Simulation summary

[HSE06 hybrid DFT] LaPdCuAs2 in I-4m2, No. 119: calculated E_g = 0.00 eV
[r2SCAN meta-GGA] CaBeSiO4 in Cm, No. 8: ΔE_f = -3.13 eV atom⁻¹
[r2SCAN + SOC] Bi2SiO5 in Cmc21: electronic band gap at the r2SCAN+SOC level = 2.96 eV
[HSE06 hybrid DFT] ZnS2O6·6H2O in P-1, No. 2: calculated E_g = 7.19 eV
[r2SCAN meta-GGA] Cu2CoSiS4 in I-42m, No. 121: elastic stiffness C11 = 121 GPa, elastic stiffness C12 = 76.0 GPa, elastic stiffness C13 = 70.3 GPa, elastic stiffness C33 = 121 GPa, elastic stiffness C44 = 50.1 GPa, elastic stiffness C66 = 56.0 GPa
[r2SCAN+U+rVV10] ordered VBr1.5Cl0.5 in C2/m, No. 12: shortest V–Cl distance = 2.51 Å, shortest V–Br distance = 2.63 Å
[r2SCAN meta-GGA] Hf3PdPt2In2Al in Amm2, No. 38: average QTAIM charge of Hf = 1.74 e, average QTAIM charge of Pd = -1.99 e, average QTAIM charge of Pt = -2.44 e, average QTAIM charge of In = -0.01 e, average QTAIM charge of Al = 1.65 e
[r2SCAN+U] Mg2TaWO6 in R3, No. 146: elastic stiffness C15 = 22.8 GPa